crystal  symmetry  case  theory  remark  result
HZO  No. 65  Na dopant on a Hf site  HSE06 hybrid DFT  -  nearest-neighbor Na-O distance (charge state +1) 2.15 Å; off-centre displacement of the Na atom at charge +1 0.12 Å; nearest-neighbor Na-O distance (charge state 0) 2.10 Å; off-centre displacement of the Na atom at charge 0 0.35 Å; nearest-neighbor Na-O distance (charge state -3) 2.21 Å; off-centre displacement of the Na atom at charge -3 0.00 Å
α-quartz germanium oxide  No. 152  Na dopant on a Ge site  r2SCAN meta-GGA  this charge state isn't settled  nearest-neighbor Na-O distance (charge state -3) 2.30 Å; off-centre displacement of the Na atom at charge -3 0.25 Å